Calculated properties

r²SCAN predicts that the (11-20) surface of Al4AsSb3 (R3m) (6.4 Å film) has a valence band maximum below the vacuum level of 5.3 eV.
GGA-PBE gives the (001) surface of CrB-type VB (Cmcm) (4.5 Å film) (remark: doubtful) a density of electronic states g(E) within roughly 0.2 eV on either side of the Fermi level of 0.442 states/eV per atom.